- hexagonal Ni3Sn: LDA density of states within about 0.2 eV of the Fermi energy 0.566 states/eV per atom
- Hf3CN2 [I4/mmm]: MS0 density of states within about 0.2 eV of the Fermi energy 0.225 states/eV per atom
- Ti4RuCu3 [P4mm]: r2SCAN-L density of states within about 0.2 eV of the Fermi energy 0.867 states/eV per atom
- Pd3Ni3Ge2Si [P-62m]: SCAN density of states within about 0.2 eV of the Fermi energy 0.268 states/eV per atom
- YScAg2 [Fm-3m]: PBEsol density of states within about 0.2 eV of the Fermi energy 0.748 states/eV per atom, ⟨v_F⟩ 4.280 10⁵ m/s, direction-averaged Drude plasma frequency 4.632 eV, ⟨ρλ⟩ (orientational average) 12.13 10⁻¹⁶ Ω m²
- ThCr2Si2-type LaNi2As2, -0.75% (001) biaxial strain: WC density of states within about 0.2 eV of the Fermi energy 0.560 states/eV per atom
- Ta3W [Pm-3n]: r2SCAN+SOC density of states within about 0.2 eV of the Fermi energy 1.103 states/eV per atom
- V2MoAu [P4/mmm], on the lattice of Ti2MoAu: vdW-DF-cx density of states within about 0.2 eV of the Fermi energy 1.216 states/eV per atom, ⟨v_F⟩ 2.457 10⁵ m/s
- Sr2Pd2Ag [Immm], under +2.25% shear between [010] and [100]: HSE06 density of states within about 0.2 eV of the Fermi energy 0.271 states/eV per atom, ΔE vs. the undeformed cell 1.323 meV/atom, stress in shear 0.754 GPa
- MnFePtGa [F-43m], constrained to the MnFeNiGa lattice: PBEsol+SOC density of states within about 0.2 eV of the Fermi energy 0.532 states/eV per atom, maximum spin magnetic moment on a single atom 2.771 μ_B, maximum absolute local orbital moment 0.042 μ_B
- AgZnIn [F-43m]: SG4 density of states within about 0.2 eV of the Fermi energy 0.342 states/eV per atom, ⟨v_F⟩ 12.70 10⁵ m/s
- SrPdSb [P-6m2], +1% uniaxial strain along [1-100]: r²SCAN density of states within about 0.2 eV of the Fermi energy 0.507 states/eV per atom, ⟨v_F⟩ 6.063 10⁵ m/s, ΔE vs. the undeformed cell 0.658 meV/atom, uniaxial tensile stress (negative in compression) 0.832 GPa
- TiAg2 [P6/mmm]: LDA density of states within about 0.2 eV of the Fermi energy 0.790 states/eV per atom, ⟨v_F⟩ 4.002 10⁵ m/s
- CoAlSi [P21/m], at 3 GPa: PBEsol density of states within about 0.2 eV of the Fermi energy 0.478 states/eV per atom
- LaRuZnB2 [I-4m2]: r²SCAN density of states within about 0.2 eV of the Fermi energy 0.624 states/eV per atom, direction-averaged Drude plasma frequency 4.357 eV, ab-plane unscreened plasma frequency 4.820 eV, ħω_p,c 3.238 eV, ⟨ρλ⟩ (orientational average) 11.28 10⁻¹⁶ Ω m², basal-plane ρλ 9.627 10⁻¹⁶ Ω m²
- In4BAs5 [R3m], constrained to the Ga4BAs5 lattice: PBEsol density of states within about 0.2 eV of the Fermi energy 0.086 states/eV per atom
- CaPdAuZn [R3m]: HSE06 density of states within about 0.2 eV of the Fermi energy 0.309 states/eV per atom, ⟨v_F⟩ 9.637 10⁵ m/s
- MgRh2Si [Fm-3m]: AM05 density of states within about 0.2 eV of the Fermi energy 0.346 states/eV per atom, ⟨v_F⟩ 4.433 10⁵ m/s
- Mn4HgSTe4 [R3m], constrained to the Mg4HgSTe4 lattice: BLYP density of states within about 0.2 eV of the Fermi energy 0.510 states/eV per atom, degree of spin polarisation around E_F -74.53 %, maximum spin magnetic moment on a single atom 4.394 μ_B
- La2Rh4NiPdB2 [I4/mmm]: WC density of states within about 0.2 eV of the Fermi energy 0.165 states/eV per atom
- Ru2CuAl3 [Cmmm], at 7.5 GPa: SOGGA density of states within about 0.2 eV of the Fermi energy 0.303 states/eV per atom
- BaMnAs [P4/nmm], constrained to the BaMnP lattice: HSEsol density of states within about 0.2 eV of the Fermi energy 0.207 states/eV per atom, degree of spin polarisation around E_F -22.97 %, maximum spin magnetic moment on a single atom 4.148 μ_B
- Pd3Al [P63/mmc], on the lattice of Ag3Al: PBEsol density of states within about 0.2 eV of the Fermi energy 0.906 states/eV per atom
- VNi2Si2 [P4/mbm]: PBEsol density of states within about 0.2 eV of the Fermi energy 0.772 states/eV per atom, Voigt–Reuss–Hill shear modulus 92.84 GPa, Hill Young's modulus E_H 242.7 GPa, stiffness matrix element C11 360.4 GPa, stiffness matrix element C12 151.8 GPa, stiffness matrix element C13 129.8 GPa
- CoPt2NiSi2 [R3m], +0.75% (0001) biaxial strain: SCAN+rVV10 density of states within about 0.2 eV of the Fermi energy 0.338 states/eV per atom, ΔE vs. the undeformed cell 1.526 meV/atom, mean in-plane normal stress in the tension-positive convention 2.164 GPa
- GeSi3 [R-3], +0.5% uniaxial strain along [0001]: GFN1-xTB (tight binding) density of states within about 0.2 eV of the Fermi energy 0.139 states/eV per atom, ΔE vs. the undeformed cell 0.177 meV/atom, uniaxial tensile stress (negative in compression) 0.580 GPa
- Ti3Al2 [R-3m]: r²SCAN density of states within about 0.2 eV of the Fermi energy 0.544 states/eV per atom, degree of spin polarisation around E_F -25.18 %, maximum spin magnetic moment on a single atom 0.843 μ_B
- CaCu2As2 [P-3m1], on the lattice of CaMn2As2: LDA density of states within about 0.2 eV of the Fermi energy 0.546 states/eV per atom
- BaScAl [P4/nmm]: r²SCAN density of states within about 0.2 eV of the Fermi energy 0.466 states/eV per atom
- AlCoRuNi [Pmmm]: MS-PBEl density of states within about 0.2 eV of the Fermi energy 0.544 states/eV per atom, ⟨v_F⟩ 3.337 10⁵ m/s, degree of spin polarisation around E_F -44.44 %, maximum spin magnetic moment on a single atom 2.084 μ_B
- SrAg5 [F-43m], at 0.5 GPa: PBEsol (remark: doubtful) density of states within about 0.2 eV of the Fermi energy 0.504 states/eV per atom
- HfPtCu2 [P4/mmm]: BLYP density of states within about 0.2 eV of the Fermi energy 1.024 states/eV per atom